First-principles data

| Compound | Symmetry | System | Functional | Remark | Result |
|---|---|---|---|---|---|
| Ni | Fm-3m | B step (close-packed, with a triangular microfacet) on the (111) surface, unreconstructed, one layer high, from the vicinal (221) surface with terraces 7.1 Å wide, for the Ni atom with 11 neighbours within 2.94 Å | PBEsol | - | outward displacement from the bulk position normal to the vicinal surface 0.03 angstrom; average relative bond-length change Δd/d<sub>bulk</sub> -0.3 %; occupied d-band center relative to the Fermi level -2.02 eV; atomic moment μ<sub>at</sub> 0.62 μB |
| amorphous mixed oxide of indium, gallium and zinc in the atomic proportions 5:1:3 | - | In atom (bonded to 6 O; 2.61 Å from the defect) at interstitial H (charge +1; as a hydroxyl; nearest metals Ga at 2.5 Å, In at 2.6 Å, In at 2.6 Å, In at 2.9 Å and In at 3.1 Å) | HSE06 on r2SCAN geometries | such values missed their lab check, which had only other elements; a learned potential made the glass | ¹¹⁵In nuclear quadrupole coupling constant (C_Q) 123 MHz |
| Y-substituted R3m InGaZnO<sub>4</sub> (In-site fraction 6.25%, dopant density 7.7×10²⁰ cm⁻³) | - | Ga/Zn layer-ordered crystal, periodic neutral dopants, pristine r2SCAN cell, no SOC | r²SCAN | not checked against measurements | CB group velocity divided by that of the pristine host, corrected for supercell folding and taken at the level one electron per impurity atom would reach 1.01; spectral weight of the unfolded conduction band at the level corresponding to one electron per dopant 97 %; Y-derived fraction of the conduction band (CB) at the nominal Fermi level for one electron per impurity 0.4 %; contribution of the replaced host atom to the conduction band before doping, at the Fermi level for one electron per dopant 1.8 % |
| SiH<sub>3</sub>SiH<sub>2</sub>SiH<sub>2</sub> adsorbed at Co/Si-terminated CoSi(100) with 3.2 nm⁻² of pre-adsorbed Me-amd | - | 1.56 nm² cell, Me-amd: N,N'-dimethylacetamidinate | r2SCAN+rVV10//rev-vdW-DF2 | the same calculation in rev-vdW-DF2 missed its lab check on clean surfaces; the layer has a lower arrangement that the search missed; the slab's lower magnetic state isn't used | energy of formation from SiH<sub>4</sub>(g) and H<sub>2</sub>(g) -0.81 eV |
| *COOH → *COH + *O over Ir(100) | - | - | RPBE//rev-vdW-DF2 | not checked against measurements | surface reaction energy ΔE, each adsorbate in its own cell 0.37 eV |
| amorphous Ga<sub>2</sub>O<sub>3</sub> (a-Ga<sub>2</sub>O<sub>3</sub>) | - | Ga atom (bonded to 5 O; to 4 O without the defect; 3.87 Å from the defect) at an O vacancy holding one H (charge +1; as H on metal; the missing O was bonded to 3 Ga; nearest metals Ga at 1.6 Å, Ga at 2.8 Å, Ga at 3.0 Å, Ga at 3.1 Å and Ga at 3.3 Å) | HSE06 on r2SCAN geometries | such values missed their lab check; a learned potential made the glass | ⁷¹Ga C_Q 22.3 MHz |
| potassium in place of an tungsten atom in amorphous WN | - | site average | r²SCAN | not checked against measurements; a learned potential made the glass; only 1 site gave a value; sites were chosen for an easy hop of the host's atom | E<sub>b</sub>(solute–V_W), neighbouring pair, positive for attraction 0.23 eV |
| Si<sub>0.5</sub>Ge<sub>0.5</sub>(100) with Si–OH and Ge–H on every dimer, alternating sides along the dimer row | - | surface Si atom (bonded to O and 2 Ge, and to F of the adsorbate; 0.7 Å below the adsorbate-free surface's top heavy atom) beside reacted SF6 (split into F4S (with no bond to the surface) and 2 × F (on Si)), adsorbed at a surface density of 0.82 × 10¹⁴ per cm² | r2SCAN+rVV10 | one random arrangement of the alloy; other products may be lower | interatomic distance between bonded Si and O atoms 1.65 angstrom; shortest Si–Ge bond length 2.42 angstrom; Si-Ge bond length (max) 2.45 angstrom; distance from surface Si to the bonded F atom of the adsorbate 1.63 angstrom |
| Pnma NiSi(010) ∥ TaN(0001) (WC-type, Ta-terminated) coincidence interface with Sb on an Si site | - | areal solute density 1/1.42 nm⁻², commensurate 5:19 surface cells, θ = 7.4°, ε(TaN) = 3.5%, -3% | r²SCAN | this method missed its lab check; an idealized interface, with no sites tried inside the TaN; the host has moments that may be an artifact; the conductor would break within itself first | change in ideal work of separation per segregant atom, Rice-Wang thermodynamic model, segregant on the NiSi fracture surface (negative if embrittling) -1.81 eV; ΔW<sub>sep</sub>/A, solute on the NiSi fracture surface -0.20 J m⁻² |
| titanium monosilicide | Pnma | I at an interstitial site, I kicks out one Si and occupies its site, I2 partial pressure of 1 bar, neglecting compound formation | r²SCAN | not checked against measurements; the lowest interstitial has a host atom off its site, which may take a high barrier to reach; in the undisturbed crystal it would dissolve less, bind to vacancies much more strongly and perhaps move faster; the small cell strains the interstitial, raising its energy | log₁₀ solubility of I (I/host atomic ratio) at 100 °C -117.3; log₁₀ solubility of I (I/host atomic ratio) at 400 °C -67.2; log₁₀ solubility of I (I/host atomic ratio) at 800 °C -43.9 |
| carbon | Fd-3m | vacancy-B pair (V<sub>C</sub>–B<sub>C</sub>), overall spin moment 0 μB when the defect charge is +1, 1 μB when it is 0 | DD-r2SCAN | - | donor level (+/0) above E<sub>v</sub> 0.80 eV; donor level (+/0) below E<sub>c</sub> 4.79 eV |
| MoBr_ad → Mo_ad + Br_ad on MoSi<sub>2</sub>(112) (tetragonal, Si termination, preadsorbed O at 12.1 nm⁻²) | - | lateral cell area: 1.24 nm² | harmonic transition-state theory on r2SCAN+rVV10//rev-vdW-DF2 | the same calculation in rev-vdW-DF2 missed its lab check on clean surfaces' barriers; the surface itself rearranges; the layer rearranges into a higher form than its reference, and a lower one may exist; an adsorbed atom has sunk below the surface; the layer has a lower arrangement that the search missed; may include a further rebuilding of the surface | log10(k<sub>rev</sub>/s⁻¹) at 300 °C, per site at unit coverages 4.0 |
| wurtzite GaN | P63mc | Ge on Ga's site next to Li on Ga's site, charge 0, spin 1/2, about Cs symmetry, nucleus: Ga with 4 N at 1.93 to 1.95 Å, 1.94 Å from the atom with the most spin | DD-PBE0 on HSE06 geometries | - | nuclear quadrupole coupling constant (NQCC) of gallium-69 13.8 MHz; Voronoi atomic spin population ρ -0.004 electrons |
| interstitial O at the coincidence interface of Si-terminated NiSi2(111) with O-terminated α-quartz SiO2(0001) | - | optimal segregation site, A = 0.88 nm² per solute, coincidence lattice of 7:4 surface meshes, azimuthal rotation 19.1°, SiO<sub>2</sub> strained by 2.4% and 2.4% | r²SCAN | an idealized interface, with no sites tried inside the SiO2; the partner has distorted | distance from the O solute to the nearest Si atom 1.65 angstrom; net atomic charge of the O solute (Bader) -1.68 e; atomic volume of the O solute (Voronoi) 15.6 Å3 |
| ZnSe (F-43m) at a substitutional Li doping level of 3.4×10²⁰ cm⁻³ (Zn-site dopant fraction x = 1.56%) | - | periodic charge-neutral doping, pristine r2SCAN lattice constants, SOC not included | LAK on r2SCAN geometries | not checked against measurements | band velocity at the Fermi surface normalized to the undoped band's (corrected for the dopant array's band folding) 0.96; spectral weight of the unfolded band at the Fermi surface 95 %; Li band character at E<sub>F</sub> 0.3 %; pre-doping band weight on the replaced atom at E<sub>F</sub> 0.4 % |
| conversion of [TiO(OH)<sub>4</sub>]²⁻ and C<sub>6</sub>H<sub>6</sub>O to [TiO(C<sub>6</sub>H<sub>5</sub>O)(OH)<sub>3</sub>]²⁻ and H<sub>2</sub>O in the aqueous phase | - | ligand, in any protonation state: phenolate | PBE0-D3(BJ)/SMD//B3LYP-D4 with no outer waters | not checked against measurements, and ωB97M-V/SMD's mean absolute error on binding constants is 9.3 log units | log K at 25 °C 3.2 |
| antipolar o-Hf<sub>0.5</sub>Zr<sub>0.5</sub>O<sub>2</sub> (001) film (Pbca, freestanding, 6 cation layers thick) | - | Miller indices for a 10.0 × 5.2 × 5.1 Å cell, alternating Hf and Zr planes, unpassivated, 2 Gd_Hf + 1 V_O per 53 Å² cell, dopants in the subsurface cation layer | one-shot HSE06 on r2SCAN+rVV10 orbitals and geometries | not checked against measurements; includes a lasting rearrangement of the host; the k-mesh can miss a band edge; 4f levels left out | ionization energy (IE) on the side nearer the dopant atoms 8.61 eV; ionization energy at the surface far from the dopants 7.49 eV; electron affinity E<sub>ea</sub> of the film face nearer the dopant atoms 3.84 eV; electron affinity E<sub>ea</sub> of the film face away from the dopants 2.72 eV; computed energy band gap (counting any surface states) 4.77 eV |
| α-cristobalite SiO<sub>2</sub>(101) (4.9 single Si–OH per nm²) modified with HF at 0.6 nm⁻² | - | recoil ejection of SiF from the surface, 1.63 nm² cell, 0 K, initial velocity along the outward normal given to the whole SiF unit, which is anchored by 3 Si-O bonds and whose Si sits 3.13 Å below the top atom | r²SCAN | not checked against measurements | unrelaxed binding energy of SiF (cost of removal as a neutral unit, all atoms fixed) 16.27 eV |
| amorphous indium zinc oxide with an atomic In:Zn ratio of 5:1 | - | O atom (bonded to 3 In; 3.63 Å from the defect) at an O vacancy (charge 0; the missing O was bonded to 3 In; nearest metals In at 1.8 Å, In at 1.9 Å, In at 2.2 Å, Zn at 3.4 Å and Zn at 3.5 Å) | HSE06 on r2SCAN geometries | such values missed their lab check; a learned potential made the glass; it may ionize in a larger cell; includes a lasting rearrangement of the glass | C_Q (e²qQ/h) of ¹⁷O 3.52 MHz |
| the reaction CH3CH2OH* → CH3CH2O* + H* on Mo(110) precovered with 1.8 CH2CHCHCH2 per nm² | - | 1.12 nm² cell | rev-vdW-DF2 | this method missed its lab check on clean surfaces' barriers; the layer has a lower arrangement that the search missed | energy barrier for the surface reaction from the adsorbed initial state 0.25 eV; reverse activation energy relative to the separately adsorbed products 1.98 eV; TS energy shift, covered minus clean surface, gas-referenced 0.12 eV |
| a free-standing (101) film of 6 cation layers cut from tetragonal (P42/nmc) ZrO2 | - | indexed on a 3.6 × 3.6 × 5.2 Å cell, bare, doped with 2 Nd for Zr and 1 O vacancy per 45 Å² cell, dopants in the middle layers | r2SCAN+rVV10 | not checked against measurements; the doped film is only metastable; includes a rearrangement of a face | Nd substitution energy, hexagonal Nd<sub>2</sub>O<sub>3</sub> consumed and monoclinic ZrO<sub>2</sub> produced -0.014 eV per Nd; magnitude of the dopant-induced change in the vacuum potential step across the slab 0.53 eV |
| MoSSe (S-Mo-Se upward) atop MoSSe (Se-Mo-S upward), AbA AbA stacked | - | in-plane lattice strained +4% along both axes, site letters run upward, cations lowercase and anions uppercase | r2SCAN+rVV10 | not checked against measurements | ΔE<sub>tot</sub> w.r.t. AbA BcB stacking 85.15 meV per unit cell; interlayer separation measured between the facing planes of atoms 3.695 angstrom |
| pentamolybdenum trisilicide | I4/mcm | W<sub>5</sub>Si<sub>3</sub>-type, uniaxial tension along [001], other stress components relaxed | r²SCAN | past the first instability in r2SCAN | transverse strain ε_[100] under an applied tensile strain of 10% -2.1 %; transverse strain ε_[100] under an applied tensile strain of 12.5% -2.6 %; transverse strain ε_[100] under an applied tensile strain of 15% -3.1 %; transverse strain ε_[100] under an applied tensile strain of 17.5% -3.6 %; transverse strain ε_[100] under an applied tensile strain of 20% -4.0 %; transverse strain ε_[100] under an applied tensile strain of 22.5% -4.4 % |
| alpha-alumina | R-3c | Mn at an interstitial site, q = +3, S = 2/2, n<sub>def</sub> = 1×10²⁰ cm⁻³, without phonon–carrier scattering, orientational average | HSE06 (partly with r2SCAN force constants) + T-matrix and Boltzmann transport | the same calculation in r2SCAN missed its lab check on dopants that give free carriers; the defect's scattering is probably a little low; leaves out scattering by the defect's spin or reorientation | κ<sub>ph</sub> at room temperature for a 20 nm phonon-boundary scattering length 9.74 W/(m K); κ<sub>ph</sub> at room temperature for a 100 nm phonon-boundary scattering length 15.1 W/(m K); κ<sub>ph</sub> at room temperature for a 1000 nm phonon-boundary scattering length 22.4 W/(m K) |